Computed values

HSE06 gives Ag3BiF8 (silver bismuth fluoride) in P2 a calculated smallest direct gap of 0.57 eV.
r2SCAN predicts that GdMgAu in P-62m has an absolute local spin moment on Gd including SOC of 7.15 μ_B.
r2SCAN predicts that Ti4VCo5 intermetallic in P4/mmm has a shear modulus of elasticity of 91.3 GPa, an elastic modulus (E) of 232 GPa, a Poisson ratio of 0.27, a ρ of 6.82 g/cc, an inverse volume compressibility of 169 GPa and an A^U of 0.01.
r2SCAN+U+rVV10 predicts that FeBr2·4H2O in P2_1/c has a Br 4p electron count per atom (filled states) of 5.6 and a Br 4p-band center vs. VBM (occupied states) of -1.98 eV.